DFT results

- Ga2BN2Sb (P3m1, trigonal): r2SCAN+rVV10 formation energy -0.11 eV per atom